First-principles data

crystal & space group & system & theory & remark & result & lab value \\
\hline
Al3In4As2P5 & R3m, rhombohedral & - & DFT-r2SCAN & - & hole mass (harmonic mean over directions) 0.254 m_e & - \\
3R-WSe2 & - & - & r²SCAN+D3(BJ) & - & formation energy -0.62 eV/atom & WSe2 (P63/mmc): formation enthalpy -185.5 kJ/mol (powder, 298.15 K, fluorine combustion calorimetry) \\
TiZrS6 & Pm, monoclinic & - & HSE06+D3 & - & density 3.470 g/cm³; mean distance to the nearest neighbour 2.275 Å; lattice constant a 5.043 Å; lattice constant b 3.503 Å; lattice constant c 9.043 Å; β of the conventional cell 96.69 ° & - \\
Ni2W & P6/mmm, hexagonal & - & HISS & - & density of states within about 0.2 eV of the Fermi level 0.478 states/eV per atom; mean Fermi velocity 6.865 10⁵ m/s; shear modulus (Hill average) 101.7 GPa; Young's modulus (Hill average) 273.9 GPa; elastic constant C11 468.8 GPa; elastic constant C12 256.5 GPa & - \\
Cu2SnSb & R3m & - & DFT-PBEsol & - & bulk modulus 83 GPa & - \\
Sn2Ti6O & P-3m1, trigonal & - & DFT-HSE06 & - & density of states within about 0.2 eV of the Fermi level 0.551 states/eV per atom & - \\
RhBaSbO6 & P312, trigonal & - & DFT (LDA) & - & formation energy -1.79 eV/atom & - \\
Mg4GeSe4S & Cm, monoclinic & - & TASK & - & hole mass (harmonic mean over directions) 0.198 m_e & - \\
BiAuKCs & Ama2, orthorhombic & - & DFT-r2SCAN & - & formation energy -0.52 eV/atom & - \\
AuKS3 & C2/c, monoclinic & - & PET-OMat-S (machine-learned potential) & - & volume 29.1 Å³/atom & - \\
Nb2WC3 & Cm, monoclinic & - & DFT-r2SCAN & - & formation energy -0.23 eV/atom & - \\
CdInCsBr6 & P312, trigonal & - & DFT-r2SCAN & - & volume 39.7 Å³/atom & - \\
TaSiC2 & Pmn21 & - & SG4 & - & volume 12.0 Å³/atom & - \\
LiSe8 & C2/m, monoclinic & - & r²SCAN+D3(BJ) & - & density of states within about 0.4 eV of the Fermi level 0.263 states/eV per atom & - \\
CuCNTe & R3m, rhombohedral & - & PBEsol+D3(BJ) & - & volume 22.0 Å³/atom & - \\
SrPtO3 & P63mc & on the lattice of SrNiO3 & PET-MAD-S 1.6 (machine-learned potential) & without LO-TO splitting & highest zone-center phonon 700 cm-1 & - \\